Simulation summary

[HSE06-D3(BJ)//r2SCAN+rVV10] amorphous SiO2 with 4.1 OH/nm², reaction O-H* + MoO2Cl2 → O-MoO2Cl* + HCl at a full inhibitor layer of (diethylamino)trimethylsilane (bound by SiMe3(NEt2) + H* → SiC3H9* + C4H11N; 2.8 per nm²), 1.45 nm² surface unit cell (remark: not checked against measurements; one patch of a glass that a learned potential made; the slab has a lower form): ΔETS (vs. separated reactants) = 0.70 eV, reaction barrier from the adsorbed state = 1.31 eV, reaction energy with the products still adsorbed, referenced to the separated reactants = -0.02 eV, E(separated products) − E(separated reactants) = 0.20 eV